Computed values

compound & system & method & remark & result \\
\hline
protonolysis reaction TaHI4(g) + H2(g) → TaH2I3(g) + HI(g) & - & PW6B95-D3(BJ)//ωB97X-D3(BJ) & the same calculation in ωB97M-V missed its lab check on activation energies; the saddle lies below the separated products & enthalpy barrier at 298 K with respect to the free reactants on the singlet potential energy surface 125.8 kJ/mol \\
gas-phase reaction HfCp2Cl2 + cyclo[OSiH2OSiH2] → Hf(OSiH2OSiH2(cyclo[CHCHCHCHCH]))CpCl2 & second reactant: a molecular model of a siloxane ring of two Si; surface modeled: silica & PW6B95-D3(BJ)//ωB97X-D3(BJ) & not checked against measurements & enthalpy barrier at 298 K with respect to the free reactants on the singlet potential energy surface 57.1 kJ/mol \\
protonolysis reaction WBr5(g) + CH3OH(g) → W(CH3O)Br4(g) + HBr(g) & - & r2SCAN-D4//ωB97X-D3(BJ) & the same calculation in ωB97M-V missed its lab check on activation energies; strong spin-orbit coupling is left out & H(TS) − H(separated reactants) at 298 K on the doublet (S = 1/2) surface -15.6 kJ/mol \\
protonolysis reaction Ga(C2H5)2(NH2)(g) + NH3(g) → Ga(C2H5)(NH2)2(g) + C2H6(g) & - & ωB97M-V//ωB97X-D3(BJ) & this method missed its lab check on activation energies & enthalpy barrier at 298 K with respect to the free reactants on the singlet potential energy surface 89.9 kJ/mol \\
gas-phase oxidative-addition pathway from RhCl3 + CH4 to RhH(CH3)Cl3 & - & CCSD(T)//ωB97X-D3(BJ) & the same calculation in ωB97M-V missed its lab check on activation energies; a ground state's spin is unsure; a large T1 diagnostic; a lower saddle may exist; its basis overbinds saddles with such heavy atoms, so the barrier is probably too low & TS enthalpy relative to isolated reactants (triplet surface, T = 298 K) 96.3 kJ/mol \\
ligand redistribution NbBr5(g) + SiH2Cl2(g) → NbHBr4(g) + SiHBrCl2(g) & - & PW6B95-D3(BJ)//ωB97X-D3(BJ) & not checked against measurements & enthalpy barrier at 298 K with respect to the free reactants on the singlet potential energy surface 50.5 kJ/mol \\
vapour-phase ligand metathesis SiH(N(CH3)2)3 + BH3 → SiH2(N(CH3)2)2 + BH2N(CH3)2 & - & r2SCAN-D4//ωB97X-D3(BJ) & not checked against measurements & enthalpy barrier at 298 K with respect to the free reactants on the singlet potential energy surface -52.2 kJ/mol \\
the gas-phase abstraction Rh(MeCp)(chd) + Br → Rh(cyclo[C(CH2)CHCHCHCH])(chd) + HBr & chd: 1,3-cyclohexadiene & PW6B95-D3(BJ)//ωB97X-D3(BJ) & the same calculation in ωB97M-V missed its lab check on activation energies; the saddle lies below the separated products & H(TS) − H(separated reactants) at 298 K on the doublet (S = 1/2) surface -19.1 kJ/mol \\
gas-phase oxidative addition MoHCp(CO)2 + H2O → MoH2Cp(OH)(CO)2 & - & r2SCAN-D4//ωB97X-D3(BJ) & the same calculation in ωB97M-V missed its lab check on activation energies & enthalpy barrier at 298 K with respect to the free reactants on the singlet potential energy surface 8.8 kJ/mol \\
protonolysis reaction WO2ClI(g) + HI(g) → WO2I2(g) + HCl(g) & - & r2SCAN-D4//ωB97X-D3(BJ) & the same calculation in ωB97M-V missed its lab check on activation energies & enthalpy barrier at 298 K with respect to the free reactants on the singlet potential energy surface 49.0 kJ/mol \\
protonolysis reaction W(CH3)6(g) + HI(g) → W(CH3)5I(g) + CH4(g) & - & PBE0-D3(BJ)//ωB97X-D3(BJ) & the same calculation in ωB97M-V missed its lab check on activation energies & enthalpy barrier at 298 K with respect to the free reactants on the singlet potential energy surface 30.5 kJ/mol \\
protonolysis reaction Hf(CH3O)3(OH)(g) + H2O(g) → Hf(CH3O)2(OH)2(g) + CH3OH(g) & - & PW6B95-D3(BJ)//ωB97X-D3(BJ) & the same calculation in ωB97M-V missed its lab check on activation energies; the saddle lies below the separated products & enthalpy barrier at 298 K with respect to the free reactants on the singlet potential energy surface -7.8 kJ/mol \\